Crystal  Space group  Case  Theory  Remark  Highest Γ-point phonon frequency [cm⁻¹]
rhombohedral Y6MoO12  R-3  under uniaxial strain of +1.5% in the [11-20] direction  DFT (PBEsol)  without LO-TO splitting  747